Simulation summary

crystal; space group; system; functional; result
Mo3WS2Se6; #8; neutral vacancy on the selenium sublattice (site 5 of 6), 24-site supercell, all Δμ = 0 relative to the elemental phases; r2SCAN+D3(BJ); ΔEf 3.23 eV
Ge2Sc2Se5; #164; nanosheet, 2-layer slab; rev-vdW-DF2; conduction band minimum below the vacuum level 5.10 eV
hcp Cd; P63/mmc; Ag substituting for Cd, under +2% of biaxial strain in the (0001) plane, 2.78% Ag; DFT-PBE; electronic DOS in a window of about ±0.4 eV centered on the Fermi energy 0.343 states/eV per atom
FeCoNi2 intermetallic; #99; (110) surface plane, film thickness 3.5 Å; DFT-PBEsol; "near-EF spin polarization -69.68 %; largest on-site spin moment 2.889 μ_B"
scandium aluminum nitride Sc3AlN4; #166; -; DFT-PBE; calculated band gap 0.25 eV
lead metagermanate; #12; -; DFT-PBEsol; "S-wave velocity of the polycrystalline material 1.542 km/s; elastic Debye temperature θD 216.5 K"
Ga3InAs3Sb; #8; (010) surface plane, film thickness 6.3 Å; WC; VBM depth below vacuum 4.93 eV
SnSi2Ge3; #156; (11-20) surface plane, slab thickness 4.1 Å, H-passivated; DFT-PBEsol; conduction band minimum below the vacuum level 3.02 eV